Computed values

- hydrogen interstitial (H_i) in amorphous Sn-Zn oxide with Sn:Zn = 1:1, mean over samples: DD-PBE0 (remark: a learned potential made the glass; the activation energy is too high, to judge by measurements on In-Ga-Zn oxides) activation energy for long-range migration out of the deepest trap site, charge +1 1.28 eV